Computed values

Crystal; Symmetry; Case; Theory; Remark; Result
a-In-Ga-O (cation ratio In:Ga = 1:1); -; Ga atom (bonded to 4 O at 1.83 to 1.87 Å) (the lower in coupling of 2 such), melt-quench model no. 3, without defects; LAK on r2SCAN geometries; "such values missed their lab check; a learned potential made the glass"; nuclear quadrupole coupling constant C_Q of ⁷¹Ga -3.5 MHz
amorphous InGaZnO4; -; O atom (bonded to 2 In and 1 Ga at 1.85 to 2.19 Å) (the higher in coupling of 2 such), defect-free, quenched sample 1; DFT-r2SCAN; "such values missed their lab check; a learned potential made the glass"; "¹⁷O quadrupole coupling C_Q (eQV_zz/h) 5.10 MHz; quadrupolar asymmetry parameter η_Q 0.28"
amorphous SiO2 with 4.1 OH groups/nm²; -; "C atom (in C2H2; bonded to H and C, and to O of the surface) of reacted C2H2 (inserted into a surface Si-O bond), adsorbed at an areal density of 0.69/nm²"; r2SCAN ΔSCF on r2SCAN+rVV10 geometries; "its lab check passed, but had no case like this; one small patch, and a learned potential made the glass; the surface is metastable, as it has a lower form; other products may be lower"; C 1s binding energy (referenced to the vacuum level of the adsorbate-free surface, calibrated to one measured line) 292.55 eV
Ca-doped polar orthorhombic HfO2 (Pca2₁) with Ca on 3.12% of cation sites and charge-compensating vacancies on 1.56% of O sites; -; (111) film, -2% biaxial strain, Hf31CaO63 SQS cell, homogeneous polarization switching with polar and spacer layers interchanged; DFT-r2SCAN; not checked against measurements; "activation barrier for ferroelectric switching 57.6 meV per formula unit; relative energy of the reversed state (initial state = 0, dopants not redistributed) 26.7 meV per formula unit; P_s = ΔP/2 along the c axis 51.0 μC/cm²"
gas-phase dissociative ionization e⁻ + SiPh(OMe) → SiPh⁺ + OCH3 + 2 e⁻; -; -; r2SCAN-D4//ωB97X-D3(BJ); not checked against measurements; thermochemical reaction threshold ΔE(0 K) 11.07 eV
N adsorbed on clean Ge(100)-p(2×2) with tilted dimers, 9.4 atoms/nm²; -; reaction 1/2 N2(g) → N(surface), 1.28 nm² surface cell; RPBE//r2SCAN+rVV10; "r2SCAN+rVV10 missed its lab check on metals; a rebuilt layer, which a real surface needn't reach"; "ΔE_r averaged over coverage from 0 to this value 0.54 eV; interval-averaged reaction energy (coverage from 6.2/nm² to the current coverage) 0.56 eV"
monoclinic HfO2; -; C-Ti pair (C_O–Ti_Hf), global-minimum configuration found for each charge state; DFT-r2SCAN; "its two charges lie on unlike sites or axes; not checked against measurements"; "(4+/2+) level relative to the valence band maximum 1.55 eV; pressure coefficient of the (+4/+2) transition level relative to the valence band maximum -21 meV/GPa; pressure coefficient of the (+4/+2) transition level relative to the conduction band, as depth below the CBM 27 meV/GPa"
an interstitial O2 molecule in amorphous Ga-Zn oxide (Ga:Zn = 2:1); -; at a site beside a void where it rests at charge 0 as a triplet O2 molecule, with O bonded to Zn at 2.34 Å, and O bonded to no metal, Fermi level at the conduction band minimum, against O2 gas; HSE06 (relaxed in HSE06); "a learned potential made the glass; not checked against measurements, and a related check on crystals missed; without dispersion; one site in one model"; "formation energy of the defect in the -1 charge state -0.01 eV; formation energy of the defect in the -2 charge state -0.71 eV"
clean (110) facet of Mo; -; thiophene adsorbed, 1.12 nm² supercell; RPBE//r2SCAN+rVV10; not checked against measurements; molecular adsorption energy (negative if bound) -1.18 eV
decomposition of surface-bound CFCOH to surface-bound CFCO and hydrogen adatom on Rh(211); -; -; harmonic transition-state theory on r2SCAN+rVV10//rev-vdW-DF2; "the same calculation in rev-vdW-DF2 missed its lab check on barriers; the slab's lower magnetic state isn't used"; "decadic logarithm of the forward rate coefficient in s⁻¹ at 200 °C 5.3; decadic logarithm of the forward rate coefficient in s⁻¹ at 300 °C 6.7; decadic logarithm of the forward rate coefficient in s⁻¹ at 400 °C 7.7; log10 of the reverse reaction rate per site in s⁻¹ at unit coverages and 300 °C 2.1; log10 of the reaction probability per incident gas molecule at 300 °C 0.0"
cation-anion co-doped m-ZrO2 (P21/c), Ta on 12.5% of cation sites, N on 6.25% of anion sites; -; no applied stress, one SQS realization with cell contents Zr28Ta4O60N4; DFT-HSE06; not checked against measurements; orientationally averaged ε_∞ 4.80
gas-phase dissociative electron attachment e⁻ + Me2NNH2 → (CH3)2NNH⁻ + H; -; parent molecule: 1,1-dimethylhydrazine; PBE0-D3(BJ)//ωB97X-D3(BJ); not checked against measurements; thermochemical reaction threshold ΔE(0 K) 3.42 eV
the gas-phase dissociative ionization e⁻ + SnCpMe3 → SnMe3 + Cp⁺ + 2 e⁻; -; -; B2GP-PLYP-D3(BJ)//ωB97X-D3(BJ); not checked against measurements; thermochemical reaction threshold ΔE(0 K) 10.75 eV
gas-phase dissociative electron attachment e⁻ + AsMe2(iPr) → AsMe2 + iPr⁻; -; -; B2GP-PLYP-D3(BJ)//ωB97X-D3(BJ); not checked against measurements; thermochemical reaction threshold ΔE(0 K) 2.85 eV
La/Ga co-doped CaTiO3 perovskite (4 La replacing Ca and 4 Ga replacing Ti per 8 f.u.); -; single quasirandom supercell with P1 symmetry at zero stress, pseudocubic axes a, b, c from shortest to longest; DFT-PBEsol; "not checked against measurements; the perovskite cell's tilts and polarity may come from its cation order"; "avg. ∠M–X–M (X = anion linking MX₆ octahedra) 156.0 degrees; maximum absolute deviation of the lattice angles α, β, γ from 90° 0.5 degrees"
CaBe2Ge2-type Ir2LaSi2; -; r2SCAN lattice parameters and atomic positions; LAK; -; "a-axis ρ₀λ figure of merit in the constant-mean-free-path approximation 11.7 ×10⁻¹⁶ Ω m²; (ρ₀λ)_c, constant mean free path 37.2 ×10⁻¹⁶ Ω m²; ρλ (constant λ, from direction-averaged σ) 15.1 ×10⁻¹⁶ Ω m²"
a-Ga-Zn-O (cation ratio Ga:Zn = 1:2); -; "O atom (bonded to 3 Zn; to 4 Zn without the defect; 2.88 Å from the defect) at interstitial H (charge +1; as a hydroxyl; nearest metals Zn at 2.3 Å, Zn at 2.4 Å, Ga at 2.5 Å, Zn at 2.5 Å and Zn at 2.6 Å)"; DFT-r2SCAN; "not checked against measurements; a learned potential made the glass; without the cell's charged background, about 0.2 eV higher per unit of positive charge; with the core hole its sign may differ"; "O 1s binding energy shift in the initial-state approximation, relative to the O mean in the pristine film -0.54 eV; O 1s binding energy shift in the initial-state approximation, relative to the same atom without the defect -0.19 eV"
W(100) without adsorbates; -; one impact of a neutral 15 eV He atom, incident along the normal, on a line that passes 1.45 Å from W at the top and 1.35 Å from W 1.5 Å below the top, slab at 0 K, at the moment of the greatest force on the projectile; r2SCAN molecular dynamics; one trajectory, not a mean; "force F exerted on the projectile 30.0 eV/Å; r_NN(projectile–W) 1.22 angstrom; depth z of the projectile (z = 0 at the topmost host atom, z > 0 below) 2.31 angstrom; projectile's kinetic energy 1.58 eV"
an isolated pair of neutral Zn and Kr atoms; -; lowest electronic state found, relative to the separate atoms; scalar-relativistic Hartree-Fock; not checked against measurements; "pair interaction energy at an interatomic distance of 0.25 Å 10953.9 eV; pair interaction energy at an interatomic distance of 0.3 Å 7149.4 eV; pair interaction energy at an interatomic distance of 0.35 Å 4740.2 eV; pair interaction energy at an interatomic distance of 0.4 Å 3298.7 eV; pair interaction energy at an interatomic distance of 0.45 Å 2377.1 eV; pair interaction energy at an interatomic distance of 0.5 Å 1729.8 eV"
hydroxylated β-Ga2O3(010), with 5.8 terminal OH and 5.8 bridging OH per nm²; -; reaction O-H* + HfCl4 → O-HfCl3* + HCl (first ligand exchange), 1.37 nm² cell; RPBE//r2SCAN+rVV10; not checked against measurements; "adsorption energy prior to reaction, negative for binding -0.87 eV; energy of reaction between isolated reactants and isolated products 0.24 eV; energy of the separated products relative to the separated reactants, at the best site found -0.49 eV; pre-desorption reaction energy, from separated reactants to adsorbed products 0.69 eV; desorption energy of the gas-phase product -0.45 eV"
Lu-doped polar orthorhombic ZrO2 (Pca2₁) with Lu on 12.5% of cation sites and charge-compensating vacancies on 3.12% of O sites; -; all stresses relaxed to zero, one SQS model Zr28Lu4O62, homogeneous (not domain-wall) switching with polar and spacer layers swapped; DFT-r2SCAN; not checked against measurements; "activation barrier for ferroelectric switching 28.7 meV per formula unit; relative energy of the reversed state (initial state = 0, dopants not redistributed) 27.4 meV per formula unit; P_s = ΔP/2 along the c axis 39.7 μC/cm²"
amorphous HfO2 between TiN(001) electrodes; -; "N atom (bonded to 6 Ti at 1.97 to 2.46 Å; 2.1 Å from the defect's centre; 4.0 Å into the electrode from the electrode's outer plane) at interstitial O (3.2 Å into the electrode from the electrode's outer plane) in a stack"; DFT-r2SCAN; "one small model of the interface; the stack has a lower, rebuilt form"; ground-state net Bader charge on the nitrogen atom -1.64 e
B2CLu; Pbam; DFT-r2SCAN optimised structure, c_0 < a_0 < b_0; PBEsol + Boltzmann transport with a constant mean free path; "the same calculation in r2SCAN missed its lab check; so anisotropic that a polycrystal's value can lie far from the mean"; "ordinary Hall coefficient for B ∥ a and ω_cτ ≪ 1 at 295 K (R_H < 0 for electrons) 2.58 ×10⁻¹⁰ m³/C; ordinary low-field Hall coefficient R_H for B ∥ b at 295 K (negative for electrons) 0.146 ×10⁻¹⁰ m³/C; initial slope dρ_H/dB of the ordinary Hall resistivity at 295 K for B ∥ c (negative if electron-like) 2.76 ×10⁻¹⁰ m³/C; ordinary ⟨R_H⟩ (295 K, B → 0, orientation average) 1.83 ×10⁻¹⁰ m³/C"
AlNi; Pm-3m; freestanding 0.72 nm thick membrane with (100) surface orientation, made, 5-atomic-layer slab, Al termination on both surfaces, ordered Cl overlayer adsorbed on the upper one at a coverage of 6.1 atoms/nm², 300 K, current ∥ [011]; DFT-r2SCAN; not checked against measurements; "ballistic conductance per width G/W at -0.2 eV relative to the Fermi level 8.91 G₀/nm; ballistic conductance per width G/W at -0.1 eV relative to the Fermi level 8.05 G₀/nm; ballistic conductance per width G/W at +0.1 eV relative to the Fermi level 8.61 G₀/nm; ballistic conductance per width G/W at +0.2 eV relative to the Fermi level 9.24 G₀/nm"
the aqueous oxidation of the Si-Si bond of Si(SiH3)F2-SiH3 (a cluster model of silicon) by ClO⁻; -; 3 further explicit waters, etchant at 1 mol/L, multistep oxidation; ωB97M-V/SMD//B3LYP-D4; "this method missed its lab check; the change with temperature is unreliable; rough, as its top isn't a saddle"; "Gibbs free energy barrier at 80 °C (largest rise from the reactants or any preceding minimum, including off-path minima) 46.7 kJ mol⁻¹; per-bond log10 TST rate (rate in s⁻¹) for 1 M etchant at T = 80 °C 6.0"
clean Al0.25Ga0.75N(10-10); -; "reaction Ga(CH3)3(g) → Ga(CH3)2* + CH3* (dissociative adsorption; Ga(CH3)2 goes to the N atom and CH3 to the Ga atom) at two bonded surface atoms (bare Ga and bare N), 1.29 nm² cell"; r2SCAN+rVV10; "not checked against measurements; one random arrangement of the alloy"; "adsorption energy prior to reaction, negative for binding -1.78 eV; reaction energy ΔE, separated reactants → product -2.61 eV"
magnesium-doped wurtzite ZnO (58.3% of cation sites); -; stress-free, single Mg28Zn20O48 special quasirandom structure, lowest-barrier path found without constraints for polarization reversal in 48 formula units; HSE06 on r2SCAN+rVV10 geometries; "not checked against measurements; its saddle is one of uniform reversal"; activation barrier for ferroelectric switching 35.6 meV per formula unit
gaseous Fe(mmp)2; -; mmp: 1-methoxy-2-methyl-2-propoxo; ωB97M-V//PBE0-D3(BJ); -; spin multiplicity of the ground state 5
amorphous In-Ga-Zn oxide (In:Ga:Zn = 4:1:1); -; "nearest metal to an H on metal at an O vacancy holding one H (charge -1; with two electrons trapped on metals)"; HSE06 on r2SCAN geometries; "such values missed their lab check, which had only other elements; a learned potential made the glass; most sites may ionize in a larger cell; some sites include a lasting rearrangement of the glass; most sites are probably less stable than at charge +1"; "average absolute ¹¹⁵In quadrupole coupling constant C_Q over 4 sites occupied by In 240 MHz; lower end of the range of ¹¹⁵In C_Q magnitudes at 4 indium sites 117 MHz; ¹¹⁵In C_Q magnitude (max. of 4 In sites) 407 MHz; standard deviation (1σ) of the magnitude of the ¹¹⁵In quadrupolar coupling constant C_Q over 4 In sites 126 MHz"
gas-phase reaction BMe2(vinyl) → BHMe2 + C2H2; -; -; ωB97M(2)//PBE0-D3(BJ); not checked against measurements; reaction enthalpy at 298 K 195.1 kJ mol⁻¹
polar AbA BcB configuration of parallel bilayer WSe2; -; +2% equibiaxial strain, bottom-up stacking notation, uppercase anions; DFT (LDA); not checked against measurements; "valence band edge E_v relative to the vacuum above the top surface -5.119 eV; conduction band minimum relative to the top vacuum level -4.048 eV"
free-standing (101) slab of polar orthorhombic (Pca21) ZrO2 with 8 cation layers; -; polar c axis, in-plane lattice parameters relaxed, as-cut surface areas, clean surfaces, faces labeled by the as-cut polarization; r2SCAN+rVV10; "this method missed its lab check; the film left that phase as it relaxed, and what it became depends on the search"; "relative change in interlayer spacing from the bulk value for cation layers 1 and 2 (layer 1 at the positive face of the polarisation) -11.3 %; relative change in interlayer spacing from the bulk value for cation layers 2 and 3 (layer 1 at the positive face of the polarisation) 2.1 %; relative change in interlayer spacing from the bulk value for cation layers 3 and 4 (layer 1 at the positive face of the polarisation) 7.3 %; relative change in interlayer spacing from the bulk value for cation layers 4 and 5 (layer 1 at the positive face of the polarisation) -2.6 %; relative change in interlayer spacing from the bulk value for cation layers 5 and 6 (layer 1 at the positive face of the polarisation) 5.2 %; relative change in interlayer spacing from the bulk value for cation layers 6 and 7 (layer 1 at the positive face of the polarisation) 10.2 %"